Simulation summary

Ba2CuTeO6 in C2/m, No. 12; r²SCAN; computed bandgap energy 1.2 eV
stibnite (Sb$_{2}$S$_{3}$), on the r2SCAN+rVV10 structure; r2SCANh; computed smallest valence-to-conduction band separation at the same k-point 2.04 eV [expt.: smallest direct gap 1.72 eV (single crystal, optical absorption)]